Compound	Symmetry	Method	Result
MnCs₃Cl₇	P4/mbm	r2SCAN+U+rVV10	electron effective mass m_n* (density of states) 7.6 m0; conduction-band effective DOS at 300 K 5.2e+20 per cm³; energy separation to the next conduction band of the same spin 0.00 eV; energy separation to the opposite-spin conduction band minimum 1.69 eV; hole effective mass m_h* 4.0 m0; m*_DOS,h 17 m0
ScHo₃O₆	R-3	r2SCAN meta-GGA	electron effective mass m_n* (density of states) 0.54 m0; conduction-band effective DOS at 300 K 9.9e+18 per cm³; energy of the next conduction band above the lowest one 0.30 eV; hole effective mass m_h* 5.6 m0; m*_DOS,h 11 m0; VB effective density of states at 300 K 9.3e+20 per cm³
AlWO4	C2/m	r2SCAN+U	electron effective mass m_n* (density of states) 7.8 m0; conduction-band effective DOS at 300 K 5.4e+20 per cm³; energy of the next conduction band above the lowest one 0.66 eV; hole effective mass m_h* 10 m0; m*_DOS,h 21 m0; VB effective density of states at 300 K 2.4e+21 per cm³
RbCs₄Cl₅	I4/mmm	r2SCAN+rVV10	electron effective mass m_n* (density of states) 0.42 m0; conduction-band effective DOS at 300 K 6.9e+18 per cm³; energy of the next conduction band above the lowest one 0.28 eV; hole effective mass m_h* 4.6 m0; m*_DOS,h 16 m0; VB effective density of states at 300 K 1.5e+21 per cm³
Dy4O4Se3	Amm2	r2SCAN meta-GGA	electron effective mass m_n* (density of states) 0.76 m0; conduction-band effective DOS at 300 K 1.7e+19 per cm³; energy of the next conduction band above the lowest one 1.38 eV; hole effective mass m_h* 0.64 m0; m*_DOS,h 0.92 m0; VB effective density of states at 300 K 2.2e+19 per cm³
NaSrHfSbO6	F-43m	r2SCAN meta-GGA	electron effective mass m_n* (density of states) 0.39 m0; conduction-band effective DOS at 300 K 6.1e+18 per cm³; energy of the next conduction band above the lowest one 1.19 eV; hole effective mass m_h* 2.0 m0; m*_DOS,h 7.6 m0; VB effective density of states at 300 K 5.3e+20 per cm³
C₁₁H₈FN₃O	Pc	r2SCAN+rVV10	electron effective mass m_n* (density of states) 6.4 m0; conduction-band effective DOS at 300 K 4.1e+20 per cm³; energy of the next conduction band above the lowest one 0.00 eV; hole effective mass m_h* 4.1 m0; m*_DOS,h 4.4 m0; VB effective density of states at 300 K 2.3e+20 per cm³
HfAg₂Ba₂Se₅	C2/m	r2SCAN+rVV10	electron effective mass m_n* (density of states) 0.66 m0; conduction-band effective DOS at 300 K 1.4e+19 per cm³; energy of the next conduction band above the lowest one 1.34 eV; hole effective mass m_h* 0.44 m0; m*_DOS,h 0.53 m0; VB effective density of states at 300 K 9.8e+18 per cm³
Nb₃CuRbCl₉	P-1	r2SCAN meta-GGA	electron effective mass m_n* (density of states) 16 m0; conduction-band effective DOS at 300 K 1.6e+21 per cm³; energy of the next conduction band above the lowest one 0.00 eV; hole effective mass m_h* 33 m0; m*_DOS,h 15 m0; VB effective density of states at 300 K 1.4e+21 per cm³
GaK₃Te₃	P2₁/c	r2SCAN+rVV10	electron effective mass m_n* (density of states) 0.99 m0; conduction-band effective DOS at 300 K 2.5e+19 per cm³; energy of the next conduction band above the lowest one 0.38 eV; hole effective mass m_h* 2.3 m0; m*_DOS,h 3.6 m0; VB effective density of states at 300 K 1.7e+20 per cm³
LiSH·H2O	C2/m	r2SCAN+rVV10	electron effective mass m_n* (density of states) 0.51 m0; conduction-band effective DOS at 300 K 9e+18 per cm³; energy of the next conduction band above the lowest one 0.58 eV; hole effective mass m_h* 4.8 m0; m*_DOS,h 5.5 m0; VB effective density of states at 300 K 3.2e+20 per cm³
Cs5PTe	P4/mmm	r2SCAN+rVV10	electron effective mass m_n* (density of states) 0.37 m0; conduction-band effective DOS at 300 K 5.6e+18 per cm³; energy of the next conduction band above the lowest one 0.80 eV; hole effective mass m_h* 0.98 m0; m*_DOS,h 1.2 m0; VB effective density of states at 300 K 3.2e+19 per cm³
Ag₂S₂O₇ (silver(I) disulfate)	P-1	r2SCAN meta-GGA	electron effective mass m_n* (density of states) 0.51 m0; conduction-band effective DOS at 300 K 9e+18 per cm³; energy of the next conduction band above the lowest one 1.90 eV; hole effective mass m_h* 6.2 m0; m*_DOS,h 8.4 m0; VB effective density of states at 300 K 6.1e+20 per cm³
Fe₂ZnF₆	P2₁/c	r2SCAN+U	electron effective mass m_n* (density of states) 0.53 m0; conduction-band effective DOS at 300 K 9.8e+18 per cm³; energy separation to the next conduction band of the same spin 0.80 eV; m*_DOS,h 36 m0; VB effective density of states at 300 K 5.5e+21 per cm³; ΔE to next VB (same spin) 0.00 eV
NpKF₅	C2/c	r2SCAN meta-GGA	electron effective mass m_n* (density of states) 41 m0; conduction-band effective DOS at 300 K 6.5e+21 per cm³; energy separation to the next conduction band of the same spin 0.06 eV; m*_DOS,h 38 m0; VB effective density of states at 300 K 5.8e+21 per cm³; ΔE to next VB (same spin) 0.19 eV
Bi₂AgF₈	C2/m	r2SCAN meta-GGA	electron effective mass m_n* (density of states) 20 m0; conduction-band effective DOS at 300 K 2.3e+21 per cm³; energy separation to the next conduction band of the same spin 3.67 eV; hole effective mass m_h* 3.9 m0; m*_DOS,h 7.3 m0; VB effective density of states at 300 K 5e+20 per cm³
AlH₂Cl₃	Cmcm	r2SCAN+rVV10	electron effective mass m_n* (density of states) 1.6 m0; conduction-band effective DOS at 300 K 5.2e+19 per cm³; energy of the next conduction band above the lowest one 0.76 eV; hole effective mass m_h* 3.7 m0; m*_DOS,h 4.9 m0; VB effective density of states at 300 K 2.7e+20 per cm³
AlNiIO₆	P4₂nm	r2SCAN meta-GGA	electron effective mass m_n* (density of states) 0.44 m0; conduction-band effective DOS at 300 K 7.2e+18 per cm³; energy separation to the next conduction band of the same spin 0.97 eV; hole effective mass m_h* 21 m0; m*_DOS,h 16 m0; VB effective density of states at 300 K 1.6e+21 per cm³
HgCeCsTe₃	Cmcm	r2SCAN+rVV10	electron effective mass m_n* (density of states) 0.36 m0; conduction-band effective DOS at 300 K 5.5e+18 per cm³; energy separation to the next conduction band of the same spin 0.15 eV; m*_DOS,h 28 m0; VB effective density of states at 300 K 3.8e+21 per cm³; ΔE to next VB (same spin) 0.00 eV
Li₂NaBO₃	P2₁/c	r2SCAN meta-GGA	electron effective mass m_n* (density of states) 0.67 m0; conduction-band effective DOS at 300 K 1.4e+19 per cm³; energy of the next conduction band above the lowest one 0.75 eV; hole effective mass m_h* 14 m0; m*_DOS,h 17 m0; VB effective density of states at 300 K 1.8e+21 per cm³
CuZnV2O7	C2	r2SCAN meta-GGA	electron effective mass m_n* (density of states) 3.1 m0; conduction-band effective DOS at 300 K 1.4e+20 per cm³; energy separation to the next conduction band of the same spin 0.09 eV; energy separation to the opposite-spin conduction band minimum 1.05 eV; hole effective mass m_h* 18 m0; m*_DOS,h 8.4 m0
BN (boron nitride)	P6₃/mmc	r2SCAN+rVV10	electron effective mass m_n* (density of states) 1.6 m0; conduction-band effective DOS at 300 K 5.1e+19 per cm³; energy of the next conduction band above the lowest one 1.89 eV; hole effective mass m_h* 0.89 m0; m*_DOS,h 1.5 m0; VB effective density of states at 300 K 4.5e+19 per cm³
C₁₄H₁₃NO₅	P-1	r2SCAN+rVV10	electron effective mass m_n* (density of states) 9.3 m0; conduction-band effective DOS at 300 K 7.2e+20 per cm³; energy of the next conduction band above the lowest one 0.05 eV; hole effective mass m_h* 11 m0; m*_DOS,h 9.1 m0; VB effective density of states at 300 K 6.9e+20 per cm³
Pu₂NaRb₃O₉	P-3m1	r2SCAN meta-GGA	electron effective mass m_n* (density of states) 7.8 m0; conduction-band effective DOS at 300 K 5.5e+20 per cm³; energy separation to the next conduction band of the same spin 0.00 eV; hole effective mass m_h* 3.8 m0; m*_DOS,h 8.7 m0; VB effective density of states at 300 K 6.4e+20 per cm³
C15H13ClN2O3	P-1	r2SCAN+rVV10	electron effective mass m_n* (density of states) 2.6 m0; conduction-band effective DOS at 300 K 1e+20 per cm³; energy of the next conduction band above the lowest one 0.24 eV; hole effective mass m_h* 3.5 m0; m*_DOS,h 2.9 m0; VB effective density of states at 300 K 1.3e+20 per cm³
PaBa₂Tl₃O₆	C2/m	r2SCAN meta-GGA	electron effective mass m_n* (density of states) 0.77 m0; conduction-band effective DOS at 300 K 1.7e+19 per cm³; energy of the next conduction band above the lowest one 0.85 eV; hole effective mass m_h* 1.3 m0; m*_DOS,h 2.6 m0; VB effective density of states at 300 K 1e+20 per cm³
MoWTeSe₃	P3m1	r2SCAN+rVV10	electron effective mass m_n* (density of states) 2.0 m0; conduction-band effective DOS at 300 K 7.3e+19 per cm³; energy of the next conduction band above the lowest one 0.00 eV; hole effective mass m_h* 0.91 m0; m*_DOS,h 1.8 m0; VB effective density of states at 300 K 5.9e+19 per cm³
AuCoNa₂O₄	Amm2	r2SCAN+U	electron effective mass m_n* (density of states) 2.2 m0; conduction-band effective DOS at 300 K 8.3e+19 per cm³; energy separation to the next conduction band of the same spin 0.14 eV; hole effective mass m_h* 5.1 m0; m*_DOS,h 6.4 m0; VB effective density of states at 300 K 4.1e+20 per cm³
NpPbNa₂F₈	Pmmm	r2SCAN meta-GGA	electron effective mass m_n* (density of states) 11 m0; conduction-band effective DOS at 300 K 8.7e+20 per cm³; energy separation to the next conduction band of the same spin 0.00 eV; energy separation to the opposite-spin conduction band minimum 0.86 eV; hole effective mass m_h* 24 m0; m*_DOS,h 12 m0
Gd₂CuSe₄O₁₂	P2₁/c	r2SCAN meta-GGA	electron effective mass m_n* (density of states) 3.8 m0; conduction-band effective DOS at 300 K 1.8e+20 per cm³; energy separation to the next conduction band of the same spin 0.08 eV; energy separation to the opposite-spin conduction band minimum 1.94 eV; hole effective mass m_h* 6.7 m0; m*_DOS,h 3.4 m0
LaBa₂SbO₆	R-3	r2SCAN meta-GGA	electron effective mass m_n* (density of states) 1.5 m0; conduction-band effective DOS at 300 K 4.7e+19 per cm³; energy of the next conduction band above the lowest one 0.54 eV; hole effective mass m_h* 4.6 m0; m*_DOS,h 13 m0; VB effective density of states at 300 K 1.1e+21 per cm³
Mg30ZnCrO32	P4/mmm	r2SCAN+U	electron effective mass m_n* (density of states) 1.2 m0; conduction-band effective DOS at 300 K 3.3e+19 per cm³; energy separation to the next conduction band of the same spin 0.21 eV; energy separation to the opposite-spin conduction band minimum 0.16 eV; hole effective mass m_h* 40 m0; m*_DOS,h 7.8 m0